Simulation summary

crystal  symmetry  method  volume per atom [Å³ per atom]
PbSi7C8  P3m1  SevenNet-l3i5 (machine-learned potential)  11.4